{"compound": "Mg adatom on Al(100)", "method": "r2SCAN+rVV10", "d(ad–Al), shortest, most stable site [Å]": 2.78, "height above the topmost atom of the clean surface at the most stable adsorption site [Å]": 1.79, "size of the adatom's Hirshfeld spin moment at its lowest-energy binding site [μB]": 0.00}